Simulation summary

crystal, symmetry, method, result
PdCr3Te8, R-3m, r2SCAN+rVV10, N(EF) including spin-orbit coupling 0.41 per eV per atom
K2CN2, C2/m, r2SCAN, me* 0.71 m₀
Sr6Ca2MnFe7O24, Cmm2, r2SCAN+U, formation enthalpy -2.3 eV/atom
C22H34CoN2O20Zn, P-1, r2SCAN+U+rVV10 shifted to the HSE06 gap, "direct absorption edge (α = 1 μm⁻¹) 4.48 eV; calculated energy difference ΔE (absorption onset minus band gap) 0.19 eV; direct absorption edge (α = 10 μm⁻¹) 4.93 eV; coefficient of direct absorption for 589 nm light 0.00 per μm; ideal solar cell efficiency η (thickness L = 0.5 μm, direct absorption) 0.0 %"
Ni2IrInB, P4/mmm, r2SCAN, volume-specific absorption cross-section σ_abs/V of a small sphere in H₂O (400–700 nm) 21 μm²/μm³; volume-specific absorption cross-section σ_abs/V of a small sphere in H₂O (700–1350 nm) 5.4 μm²/μm³
Mg6InSn2, Immm, r2SCAN, L* value 92; a* coordinate in CIELAB color space -2; b* -2; chroma in the CIE L*a*b* colour space 3
Cs3Na2CuAs2, P63/mmc, r2SCAN+rVV10 shifted to the HSE06 gap, refractive index in the long-wavelength limit 2.57; optical dielectric constant 6.59; refractive index at a wavelength of 589 nm 3.13; optical birefringence (λ → ∞) 0.244; birefringence at 589 nm 0.882; direct absorption edge (α = 1 μm⁻¹) 1.63 eV
V2FeAl, I4/mmm, r2SCAN, L* value 78; a* coordinate in CIELAB color space 0.00; b* -4; chroma in the CIE L*a*b* colour space 4
Cu2Cd3P10, R3m, r2SCAN shifted to the HSE06 gap, ordinary refractive index at 589 nm 4.07; refractive index n in the crystallographic c direction at λ = 589 nm 4.10
SrLaPt2, P21/m, r2SCAN, calculated band gap 0.0 eV
La2RhPdAu, P21/m, r2SCAN, closest Rh–Pd contact distance 2.60 angstrom; closest Pd–Au contact distance 2.75 angstrom; closest La–Rh contact distance 2.77 angstrom
NaZnIn(SO4)3, R3c, r2SCAN, Vzz(Na) -0.85 ×10²¹ V/m²; quadrupole asymmetry parameter for sodium 0.00; modulus of the sodium nuclear quadrupole coupling e²Qq/h 2.14 MHz; highest NQR transition frequency for Na 1.07 MHz; Vzz(Zn) -0.135 ×10²¹ V/m²; quadrupole asymmetry parameter for zinc 0.00
Pd6Cu2Ge, C2/m, r2SCAN, "Drude plasma energy ħΩ_p 4.18 eV; Fermi-surface rms average of vF 4.93 ×10⁵ m/s; bulk resistivity × electron mean free path 15.4 ×10⁻¹⁶ Ω m²; lowest plasma frequency ωp 3.63 eV; ωp,max 4.89 eV; best-axis ρλ 11.9 ×10⁻¹⁶ Ω m²"
CsPdP4O12, P21, r2SCAN, opposite-spin valence band edge below the VBM 0.67 eV; energy of the other spin channel's band edge above the conduction band minimum 0.16 eV
Na3TbDy2O6, C2/m, r2SCAN shifted to the HSE06 gap, refractive index in the long-wavelength limit 1.82; optical dielectric constant 3.32; refractive index at a wavelength of 589 nm 1.85; optical birefringence (λ → ∞) 0.096; birefringence at 589 nm 0.103; Abbe coefficient 40
BiTeI, P63mc, r2SCAN+SOC, valence-band spin splitting Δv 220 meV; spin-orbit-induced spin splitting in the conduction band 320 meV; conduction-band spin-splitting constant α 3.1 eV Å
YNiCu3, Cmcm, r2SCAN, Vzz(Y) 4.82 ×10²¹ V/m²; quadrupole asymmetry parameter for yttrium 0.99; Vzz(Ni) 2.02 ×10²¹ V/m²; quadrupole asymmetry parameter for nickel 0.81; modulus of the nickel nuclear quadrupole coupling e²Qq/h 7.92 MHz; highest NQR transition frequency for Ni 4.37 MHz
C8H6Cl4CuN4, P21/c, r2SCAN+rVV10, hole effective mass along the b axis 2.9 m₀; effective mass of holes in the a direction 5.3 m₀
ErNi4Cd, F-43m, r2SCAN, volume 14 Å³/atom
K2AsH, Cmcm, r2SCAN+rVV10, splitting of the top two valence bands 0.00 eV
LiSr3PtO6, R-3c, r2SCAN, average QTAIM atomic volume of Li 3.5 Å3; average QTAIM atomic volume of Sr 16.1 Å3; average QTAIM atomic volume of Pt 11.3 Å3; average QTAIM atomic volume of O 14.4 Å3
Sr3GdRhO6, R-3c, r2SCAN, "band-gap shift per unit pressure 10.8 meV/GPa; calculated ∂Eg/∂(ln V) -1.25 eV; calculated direct band gap deformation potential ∂Eg,dir/∂ln V -0.98 eV; d(log moment)/d(log volume) 0.02; bulk modulus −V(∂P/∂V) 116 GPa"
La5Sb4S, I4/m, r2SCAN+rVV10, La 5d PDOS at EF (states/eV/La atom) 0.38; La 4f PDOS at EF (states/eV/La atom) 0.053; Sb 5s PDOS at EF (states/eV/Sb atom) 0.001; Sb 5p PDOS at EF (states/eV/Sb atom) 0.074; S 3p PDOS at EF (states/eV/S atom) 0.027
ordered Sr0.5Ca0.5MgSn, P-3m1, r2SCAN, ε2^inter(0.5 eV) 0.73; ε2^inter(0.75 eV) 3.0; ε2^inter(1 eV) 3.6; ε2^inter(1.25 eV) 6.9; ε2^inter(1.5 eV) 12; ε2^inter(2 eV) 26
BaAlSiH, P3m1, r2SCAN, "band-gap shift per unit pressure 0.6 meV/GPa; calculated ∂Eg/∂(ln V) -0.03 eV; calculated direct band gap deformation potential ∂Eg,dir/∂ln V -0.70 eV; bulk modulus −V(∂P/∂V) 51.0 GPa"
Sc3Te4, Cmmm, r2SCAN+rVV10, bandgap calculated with spin–orbit coupling (SOC) 0.00 eV
La4Co, I41/amd, r2SCAN, total magnetic moment per atom 0.0 μB per atom
yttrium dicarbide, C2/m, r2SCAN, nearest-neighbour spacing d(C–C) 1.32 angstrom; closest Y–C contact distance 2.36 angstrom
Ta2Mn3Fe, P63/mmc, r2SCAN, C11 316 GPa; C12 96.4 GPa; C13 89.1 GPa; C33 318 GPa; C44 116 GPa
CuAuGa2Te4, I-42m, HSE06, calculated Eg^dir 0.37 eV; bandgap calculated with spin–orbit coupling (SOC) 0.13 eV; calculated lowest direct bandgap including spin-orbit interaction 0.13 eV
BaPd3Si2, P6/mmm, r2SCAN, electronic DOS at the Fermi energy 0.59 per eV per atom
Ba2BiFeSe5, Pnma, r2SCAN+rVV10, electron effective mass along [010] 1.9 m₀; c-axis electron effective mass 6.2 m₀; effective mass of electrons along the crystallographic a axis 16 m₀